RPBE+D4 predicts that S at the coincidence interface of Cu(111) with two sheets of 2H-MoS2 (one solute atom per 1.04 nm², matched at 19:12 surface cells, rotated by 6.6°, MoS2 strained by -0.2% and -0.2%) (remark: not checked against measurements; an idealized interface, with no sites tried inside the MoS2) has a solute binding energy at the most stable site relative to a substitutional site in bulk Cu, negative if bound of -0.92 eV.